With r2SCAN on r2SCAN+rVV10 geometries, we obtain for an S atom (bonded to H and C, and to Ta of the surface) of intact adsorbed EtSH on amorphous Ta₂O₅ with 4.7 OH groups/nm² (surface coverage 0.79 nm⁻²) (remark: one small patch, and a learned potential made the glass; the surface is metastable, as it has a lower form) a ground-state partial charge on S from Bader analysis of -0.01 e, an atoms-in-molecules (AIM) charge on S with the core vacancy present and its charge counted of -0.04 e and a screening electrons gained by the adsorbate with the core hole (Bader count, which overstates charge transfer) of 0.17. With DFT-r2SCAN, we obtain for an O atom (bonded to 1 Ga and 3 Zn; 3.12 Å from the defect) at an O vacancy with one H 2.4 Å away (charge -1; as H on metal; the missing O was bonded to 1 Ga and 3 Zn; the metals nearest to the vacant site are Zn at 1.6 Å, Ga at 1.8 Å, Zn at 2.0 Å, Zn at 2.5 Å and Zn at 3.5 Å) in amorphous oxide of Ga and Zn in the atomic ratio 1:2 (remark: such values missed their lab check; a learned potential made the glass; metals trap two of the electrons, and in HSE06 such forms are almost never as stable as charge +1) a ¹⁷O NMR quadrupolar coupling parameter C_Q of -3.50 MHz and an electric field gradient asymmetry parameter of 0.47. With HSE06//r2SCAN+rVV10, we obtain for m-ZrO₂(001) with 7.5 bridging OH nm⁻², after Cl substitution of 5.6 OH nm⁻² (surface area of 1.07 nm² per cell) a vacuum level shift relative to the unmodified surface, referenced to the electrostatic potential deep in the slab of 0.93 eV. Calculations on an O atom (bonded to 4 In at 2.15 to 2.32 Å) in amorphous In-Zn oxide (In:Zn = 5:1) (defect-free, quenched sample 6) with r2SCAN with semicore states (remark: such values missed their lab check; a learned potential made the glass) yield a ¹⁷O NMR quadrupolar coupling parameter C_Q of 1.79 MHz. Calculations on a Ga atom (bonded to 5 O; 3.73 Å from the defect) at interstitial H (charge +1; as a hydroxyl; nearest metals Ga at 2.4 Å, In at 2.6 Å, In at 2.7 Å, In at 2.9 Å and Ga at 3.1 Å) in amorphous In-Ga oxide (In:Ga = 1:2) with HSE06 on r2SCAN geometries (remark: such values missed their lab check; a learned potential made the glass; the sign means little, as η is near 1) yield a C_Q(⁷¹Ga) of -16.4 MHz. With r2SCAN+rVV10, we obtain for the reaction Si-O + H2 → Si-H + H-O of one molecule with one Si-O bond in Si₄O₅N₂ glass (at one 1.65 Å bond picked for a low transition state and for a low product, with the attacked Si bonded to 2 O and 2 N, and the leaving O to 2 Si at an angle of 91° to the bond, at the transition state) (remark: a learned potential made the glass; other bonds change too) a QTAIM charge of the attacked Si center of 3.11 e, a Bader charge on the leaving O atom of -1.51 e, a partial charge (Bader) on the attacking H of the molecule of -0.47 e and a QTAIM charge of the transferred H atom of 0.37 e. Calculations on the O-O pair (Oᵢ–Oᵢ) in ferroelectric orthorhombic hafnium(IV) oxide (charge -1, spin 1/2, about C1 symmetry, nucleus: O with 1 O at 2.01 Å and 3 Hf at 2.05 to 2.47 Å, part of the defect and with the most spin) with DFT-HSE06 (remark: this charge is never the stable one; the electron may be partly the host's own) yield a principal component of A(¹⁷O) with the smallest absolute value of 27.2 MHz, a ¹⁷O A-tensor eigenvalue of intermediate magnitude of 28.5 MHz, a ¹⁷O principal hyperfine coupling constant (largest in magnitude) of -244 MHz and a core-polarisation term of the isotropic ¹⁷O HFCC of 78.2 MHz. With PBE0-D3(BJ) on r2SCAN+rVV10 geometries, we obtain for the reaction Si-O + H2S → Si-SH + H-O of one molecule with one Si-O bond in La₂Si₂O₇ glass (single typical site: bond length 1.66 Å, Si under attack with 4 O neighbors, departing O with 2 Si neighbors and a bond angle of 118°) (remark: not checked against measurements; a learned potential made the glass; other bonds change too; the search is unsure in glasses with a metal) an encounter complex energy relative to the infinitely separated molecule and glass of 1.14 eV.